DFT results

MACE-MPA-0 (machine-learned potential) gives Gd6TaO12 (#148) a C44 of 57.00 GPa, a Hill-averaged Poisson ratio of 0.317, a polycrystalline longitudinal sound velocity of 5.318 km/s, an aggregate shear-wave velocity V_S of 2.754 km/s and a Debye characteristic temperature from elastic data of 377.9 K.